free-standing (110) slab of tetragonal (P42/nmc) ZrO2 with 6 cation layers, indexed in a 3.6 × 3.6 × 5.2 Å basis, double-sided HF adsorption, 1 per side per 26 Å² cell | HSE06 on r2SCAN+rVV10 geometries (remark: not checked against measurements; it may have no barrier to the lower form; sensitive to the arrangement of H; only metastable) | vacuum-level difference ΔE_vac between the two sides (absolute value): 0.01 eV | ionization potential change ΔI compared with the bare slab (bulk valence band top to vacuum level, both faces averaged): -0.03 eV
unsupported (100) nanosheet comprising 6 cationic layers of m-HfO2 (P21/c), HCl coverage of 2 per 27 Å² on each side | r2SCAN on r2SCAN+rVV10 geometries (remark: not checked against measurements; sensitive to the arrangement of H) | vacuum-level difference ΔE_vac between the two sides (absolute value): 0.00 eV
free-standing β-Ga2O3 (100) slab (C2/m phase) with 6 cation layers, indices based on a 12.2 × 3.0 × 5.8 Å unit cell, 2×1 supercell, coverage of 4 H2O per 35 Å² on each side | LDA on r2SCAN+rVV10 geometries (remark: not checked against measurements; some molecules are loosely bound and turn easily; sensitive to the arrangement of H) | vacuum-level difference ΔE_vac between the two sides (absolute value): 0.01 eV
free-standing (101) slab of tetragonal (P42/nmc) Hf0.5Zr0.5O2 with 5 cation layers, indexed using lattice parameters 3.6, 3.6 and 5.2 Å, alternating planes of hafnium and zirconium, uptake of 5 H2O per 45 Å² cell on each face | r2SCAN on r2SCAN+rVV10 geometries (remark: not checked against measurements; some molecules are loosely bound and turn easily; sensitive to the arrangement of H) | vacuum-level difference ΔE_vac between the two sides (absolute value): 0.89 eV
freestanding (10-10)-oriented α-Al2O3 (corundum structure, R-3c) film 12 cation layers thick, indexed in a 4.8 × 4.8 × 13.0 Å basis, double-sided H2O adsorption, 6 per side per 62 Å² cell | PBEsol on r2SCAN+rVV10 geometries (remark: not checked against measurements; sensitive to the arrangement of H) | vacuum-level difference ΔE_vac between the two sides (absolute value): 0.00 eV
a free-standing (110) film of 8 cation layers cut from cubic (fluorite, Fm-3m) CeO2, with 2 H2O taken up on each face per 42 Å² cell | r2SCAN+rVV10 (remark: not checked against measurements; sensitive to the arrangement of H) | vacuum-level difference ΔE_vac between the two sides (absolute value): 0.01 eV | ionization potential change ΔI compared with the bare slab (bulk valence band top to vacuum level, both faces averaged): 0.26 eV
isolated slab of 6 cation layers cleaved from bulk brookite TiO2 parallel to (001), indexed in a 9.2 × 5.4 × 5.1 Å basis, double-sided NH3 adsorption, 2 per side per 50 Å² cell | r2SCAN on r2SCAN+rVV10 geometries (remark: not checked against measurements; sensitive to the arrangement of H) | vacuum-level difference ΔE_vac between the two sides (absolute value): 0.01 eV
free-standing rock-salt (Fm-3m) MgO(110) slab with 10 cation layers, (2×2) surface cell of 50 Å², 2 HCl adsorbed per side | r2SCAN+rVV10 (remark: not checked against measurements; sensitive to the arrangement of H) | vacuum-level difference ΔE_vac between the two sides (absolute value): 0.00 eV | ionization potential change ΔI compared with the bare slab (bulk valence band top to vacuum level, both faces averaged): 2.17 eV